[r²SCAN+D3(BJ)] RbTlS [C2/m], neutral missing thallium atom (V_Tl), 36-atom cell, from the pure elements: formation enthalpy = 1.35 eV
[r²SCAN] Mg2Cd3SSe4 [Cm], neutral missing selenium atom (V_Se) (site 2 of 4), 30-atom cell, from the pure elements: formation enthalpy = 2.97 eV
[HSE] PtPd14Cu [Amm2], neutral Pt-on-Pd antisite (site 3 of 7), 48-atom cell, from the pure elements (remark: doubtful: it includes the strain energy of another functional's geometry): formation enthalpy = -0.04 eV
[r²SCAN] YAuBi2 [P4/mmm], neutral missing yttrium atom (V_Y), 32-atom cell, from the pure elements: formation enthalpy = 2.08 eV
[MACE-MPA-0 (machine-learned potential)] Cs2TaBr6 [Fm-3m], neutral missing cesium atom (V_Cs), 36-atom cell, from the pure elements: formation enthalpy = 2.19 eV
[GGA-PBEsol] Ta2Rh3 [Fdd2], neutral missing rhodium atom (V_Rh) (site 1 of 2), 30-atom cell, Rh-rich: formation enthalpy = 2.41 eV
[PET-OMat-S (machine-learned potential)] Sc10Ge4N3 [I4/mmm], neutral missing nitrogen atom (V_N) (site 2 of 2), 34-atom cell, from the pure elements: formation enthalpy = 4.29 eV
[PET-OMat-S (machine-learned potential)] LaRhAsO [P4/nmm], neutral As vacancy, 32-atom cell, from the pure elements: formation enthalpy = 1.86 eV